First-principles data

compound; space group; system; theory; remark; result
α-aluminum oxide; R-3c, rhombohedral; Ga_{Al}–C_{O} complex, charge +3, spin 1/2, about C1 symmetry, nucleus: O with 3 Al at 1.82 to 1.96 Å and 1 Ga at 1.91 Å, 2.69 Å from the atom with the most spin; r²SCAN on HSE06 geometries; -; "eQV_zz/h at the ¹⁷O nucleus 2.57 MHz; spin density integrated over the atom's Voronoi cell 0.038 electrons"
sphalerite-type cadmium telluride; -; Te_{Cd} defect, charge +2, atom: Te with 4 Te at 2.95 to 2.98 Å, part of the defect; DFT-r2SCAN; -; ground-state Bader charge of Te 0.39 e
non-crystalline Si2N2O with functional groups at areal densities of 1.7 nm⁻² (NH2), 3.4 nm⁻² (OH) and 3.4 nm⁻² (NH); -; etch step (*N)(*O)2Si(OH) + H2O(g) + H2O(g) → (*O)2Si(OH)2 + *NH + H2O(g) (H2O breaking the Si-N back bond, with a second H2O as the proton's relay), at the silicon atom originally bound to oxygen at 1.62, 1.63 and 1.63 Å and to nitrogen at 1.71 Å, with the 1.71 Å bond being cleaved, 1.18 nm² slab model; transition-state theory on rev-vdW-DF2//r²SCAN+rVV10; "r2SCAN+rVV10 missed its lab check on barriers; a higher saddle may lie on the way; a lower path may exist; its edge-sharing tetrahedra may be unusually reactive; one patch of a glass that a learned potential made; one site of one small amorphous model; the surface is metastable, as it has a lower form"; "log base 10 of the per-second reaction rate constant of the adsorbed species at 25 °C -17.3; log base 10 of the per-second reaction rate constant of the adsorbed species at 250 °C -5.1; log base 10 of the per-second reaction rate constant of the adsorbed species at 600 °C 1.3"
cubic Mg3CdTe4; P-43m, cubic; Rh_{Cd} defect, atomically ordered alloy, growth limit most favourable to defect formation, rhodium and cadmium chemical potentials of -0.04 and -0.26 eV, respectively, measured from the elements; r²SCAN+rVV10 with HSE06 band edges; "an unsure finite-size correction; not checked against measurements"; formation energy at the VBM for charge state -3 10.32 eV
zinc-blende GaAs; F-43m; Be on Ga's site next to a vacancy of As, net spin 1 μB at charge -1 and 0 μB at charge -2; r²SCAN + one-dimensional multiphonon theory with HSE06 coupling; "one charge is never the lowest (negative U); the pair isn't bound at some charges; one vibration describes it poorly; such values missed their lab check badly, and real capture can be far faster"; electron capture cross-section σ_n at 300 K via direct multiphonon emission, defect charge q = -1 before capture 2.2e-17 cm²
amorphous In-Ga oxide (In:Ga = 1:2); -; O atom (neighbours Ga at 1.86 Å (which has 4 O), Ga at 2.12 Å (5 O), In at 2.18 Å (6 O), In at 2.20 Å (6 O)), defect-free, quenched sample 1, 1 eV broadening, energy scale calibrated to ZnO's measured peak; LAK with a full core hole on r²SCAN geometries; "not checked against measurements; a learned potential made the glass"; "O K-edge XANES peak height (absolute cross section, peak 1 of 3) 1.41 Mb; O K-edge absorption cross section at the 2nd of 3 peaks 0.66 Mb; O K-edge XANES peak cross-section (peak 3 of 3) 0.50 Mb"
low-density amorphous InGaZnO4 (4.75 g/cm³); -; "O vacancy holding one H (charge 0; as H on metal; the missing O was bonded to 3 In; nearest metals In at 2.2 Å, In at 2.3 Å, In at 2.4 Å, Zn at 3.2 Å and In at 3.7 Å)"; DFT-HSE06; "not checked against measurements; a learned potential made the glass; it may ionize in a larger cell"; energy above the average of the two neighbouring charge states (positive values indicate a form that is never stable) 1.34 eV
HZO; Pc, monoclinic; Sc_{Hf}–N_{O} complex, polar orthorhombic phase, Hf and Zr in alternate (001) planes, charge +1, spin 1/2, on the O site with 2 Hf and 1 Zr at a mean 2.11 Å, about C1 symmetry, nucleus: O with 2 Hf at 2.12 to 2.29 Å and 2 Zr at 2.16 to 2.19 Å, 2.52 Å from the atom with the most spin; DD-PBE0 on HSE06 geometries; -; "¹⁷O isotropic hyperfine coupling constant -5.89 MHz; electron–nuclear dipolar coupling constant T for ¹⁷O (A∥ = A_iso + 2T) -2.79 MHz; eQV_zz/h at the ¹⁷O nucleus -1.52 MHz; spin density integrated over the atom's Voronoi cell 0.014 electrons"
amorphous In-Zn oxide (In:Zn = 1:1); -; O atom (bonded to 1 In and 2 Zn at 1.89 to 2.06 Å), defect-free, quenched sample 5; DFT-r2SCAN; "such values missed their lab check; a learned potential made the glass"; "¹⁷O quadrupole coupling C_Q (eQV_zz/h) -3.21 MHz; quadrupolar asymmetry 0.66"
aqueous reaction of OH⁻ and N(CH3)4⁺ with Si(OH)3-NHSi(OH)3 (a model cluster for Si3N4) that breaks the Si–N bond; -; 1 M pre-complexed etchant, +3 explicit H2O, associative route; LC-ωPBE-D3(BJ)/SMD//B3LYP-D4; this method missed its lab check; "free energy of the pre-reaction complex with respect to the isolated reactants at 25 °C -26.9 kJ/mol; activation free energy ΔG‡ from the isolated reactants to TS1 at 25 °C (H transfer with formation of the Si-O bond) 14.3 kJ/mol; ΔG for forming the first intermediate, an adduct, from the separate reactants at 25 °C 5.7 kJ/mol; TS2 free energy referenced to the free reactants (H-transfer step, T = 25 °C) 26.5 kJ/mol; Gibbs energy ΔG of the 2nd intermediate (addition complex) relative to the infinitely separated reactants at 25 °C -23.8 kJ/mol; Gibbs energy ΔG of the Si–N bond-breaking transition state TS3 at 25 °C referenced to infinitely separated reactants -14.4 kJ/mol"
the reaction Ru(chd)(CO)3* → Ru(chd)(CO)2* + CO* on Ru(10-15) precovered with 5.9 O per nm²; -; 1.69 nm² cell, chd: 1,3-cyclohexadiene; RPBE//rev-vdW-DF2; "the layer rearranges into a higher form than its reference, and a lower one may exist; the search may have missed a lower arrangement of the layer; the top lies below the separated reactants or products"; TS energy vs. gas-phase reactant 0.19 eV
(101)-oriented alpha-cristobalite SiO2 with 4.9 Q3 Si-OH surface sites per nm²; -; "band of the bend of OH bonded to Si (mixed with the Si-O stretch of OH bonded to Si; motion of the slab's own bonds; 4 modes per cell) at the reacting site before the step La-O-H* + HfCl4 → La-O-HfCl3* + HCl (earlier: LaCp3 binds at O-H and loses Cp as CpH, then H2O replaces the grafted group's Cp with OH, releasing CpH (twice)), cell area 1.6 nm²"; DFT-PBEsol; "such values missed their lab check in r2SCAN+rVV10; other bonds also changed, which the equation doesn't show"; harmonic band position averaged over modes with intensities as weights 944 1/cm
cubic silicon carbide; F-43m, cubic; Si-site Ta at the 90° C-core Shockley partial, Burgers vector 1/6⟨112⟩, line along ⟨110⟩, glide plane (111), core structure: glide set, with the double-period reconstruction, one defect per 12.3 Å of line; HSE06 on r²SCAN geometries; the same calculation in r2SCAN missed its lab check in Si; defect–dislocation binding energy for q = +1, positive for attraction 0.96 eV
amorphous In-Ga oxide (In:Ga = 1:5); -; Ga atom (bonded to 5 O at 1.90 to 1.93 Å), defect-free, quenched sample 4; HSE06 on r²SCAN geometries; "such values missed their lab check; a learned potential made the glass"; ⁷¹Ga NMR quadrupolar coupling parameter C_Q 20.8 MHz
(-111)-oriented monoclinic ZrO2 after surface hydroxylation (4.5 × 10¹⁴ OH/cm² in bridging sites); -; Ru atom (bonded to 8 C) of intact adsorbed RuCpEt(CO)2, 0.75 nm⁻² coverage; r²SCAN on r²SCAN+rVV10 geometries; -; "Bader charge on Ru in the ground state 0.76 e; q_Bader(Ru) with the core hole (hole charge included) 0.40 e; increase in the adsorbate's Bader electron population with the core hole (an overestimate of the charge transfer) 0.09"
silicon-rich hydrogenated amorphous silicon nitride (SiN:H) with 13% H (modelled as Si52N56H16); -; reaction Si-Si + HCl → Si-Cl + H-Si of one molecule with one Si-Si bond, lowest found in a search over such bonds; r²SCAN on r²SCAN+rVV10 geometries; "the same calculation in r2SCAN+rVV10 missed its lab check on reaction energies; the glass is a bond-switching model"; E(product) − E(empty glass) − E(free molecule) -0.72 eV
P42/nmc HfO2 containing 3.12 cation% Sr, compensating O vacancies on 1.56% and further uncompensated O vacancies on 1.56% of the O sites; -; zero pressure, one Hf31SrO62 SQS; HSE06 on r²SCAN+rVV10 geometries; "not checked against measurements; the tetragonal cell is distorted, and is tetragonal only on average"; "HOMO offset relative to the polar orthorhombic Pca2_1 phase, with levels aligned at the anions 0.67 eV; conduction band minimum relative to that of the polar Pca21 phase (aligned at the anions) 0.67 eV"
h-BN; P63/mmc; Br on N's site, in the growth that favours it most, with chemical potentials relative to the elements of -1.08 eV for Br and -2.81 eV for N; r²SCAN+rVV10 with HSE06 band edges; "not converged with the cell's size; an unsure finite-size correction; not checked against measurements"; formation energy at the VBM for charge state -3 22.56 eV
grain boundary diffusion of Hf along the Σ5 (210)[001] symmetric tilt grain boundary in fcc Rh; -; -; DFT-PBEsol; "the same calculation in r2SCAN missed its lab check; may depend on the cell's width"; "activation energy for diffusion along [001] (including any defect formation energy) 2.47 eV; activation energy in the easiest direction minus the bulk value -1.40 eV; Q_gb,min − Q_bulk + E_seg -2.00 eV"
hydroxylated wurtzite ZnO(0001), with 5.6 bridging OH per nm²; -; ordered monolayer of the silanetriol C12H28O3Si (O-H* + R-Si(OH)3 → O-Si(OH)2R* + H2O, R = dodecyl), packing density 3.7 molecules/nm², 2 per supercell; rev-vdW-DF2; "this kind of calculation missed its lab check; the polar slab has an unscreened field; such tilts were far too large; the silanes aren't cross-linked; protons moved, so the layer isn't quite the equation's product; includes a rearrangement of the surface"; average tail tilt angle from the surface normal 49.5 °
Si(111), with one OH on each top Si atom; -; ordered monolayer of the aminosilane C8H21NSi (O-H* + R-SiMe2(NMe2) → O-SiMe2R* + HNMe2, R = butyl), packing density 3.13 molecules/nm², 2 per supercell; BEEF-vdW on rev-vdW-DF2 geometries; not checked against measurements; ΔE_rxn per molecule (vs uncoated surface + gas, negative if favourable) -0.44 eV
bare Au(111); -; ordered monolayer of the phosphonic acid C6H7O3P (R-PO(OH)2 → RPO3* + H2, R = phenyl), 3.43 molecules per nm², 1 per cell; optB88-vdW on rev-vdW-DF2 geometries; "not checked against measurements; without the herringbone reconstruction"; ΔE_rxn per molecule (vs uncoated surface + gas, negative if favourable) 0.72 eV
reaction Ir(EtCp)(chd)* → Ir(cyclo[CH2CHCHCHCHCH])(EtCp)* + H* on Ir(211); -; chd: 1,3-cyclohexadiene; RPBE//rev-vdW-DF2; "an adsorbate's ring lies on the surface, and has nearly left its metal; DFT didn't follow the whole path"; energy barrier for the surface reaction from the adsorbed initial state 0.12 eV
reaction (CH3)2NNH2* → N(CH3)2* + NH2* on Mo(110) precovered with 1.1 PhMe per nm²; -; surface cell area 1.75 nm²; r²SCAN+rVV10//rev-vdW-DF2; "the same calculation in rev-vdW-DF2 missed its lab check on clean surfaces' barriers; any barrier to entering the layer is left out"; TS energy vs. gas-phase reactant -1.28 eV